DFT-PBE predicts that the (110) surface of Co (Fm-3m) (8.6 Å film) has a density of states within about 0.2 eV of the Fermi level of 1.100 states/eV per atom, a spin polarisation near the Fermi level of -70.97 % and a largest spin moment on one atom of 1.857 μB.
DFT-PBE predicts that the (11-20) surface of MnSb (P63/mmc) (4.0 Å film) (remark: doubtful: it includes the strain energy of another functional's geometry) has a surface energy of 0.78 J/m².
DFT-PBE predicts that the (11-20) surface of Hg1 Mg3 S3 Se1 (P3m1) (film thickness 10.3 Å) has an electron affinity of 4.04 eV.
BLYP+D3(BJ) predicts that a neutral I vacancy (site 1 of 3) in NaAlI4 (Pnma) (24-atom cell) has a net spin moment of the cell of 1 μB and a largest spin moment on one atom of 0.656 μB.
DFT-r2SCAN predicts that a neutral Ir-on-Ge antisite in Ir4SiGe3 (R3) (32-atom cell) has a density of states within about 0.4 eV of the Fermi level of 0.360 states/eV per atom.
DFT-r2SCAN predicts that the (11-20) surface of rhombohedral germanium telluride (film thickness 8.4 Å) has a computed smallest direct gap of 0.913 eV.
DFT (LDA) predicts that Cl5 I1 Mg3 (P31m) has a volume of 23.5 Å³ per atom.
DFT-PBEsol predicts that a (11-20)-oriented film of Al1 O6 Sc1 Y2 (approximately 8 Å thick, with S on the outermost O sites) has an electron affinity of 4.09 eV.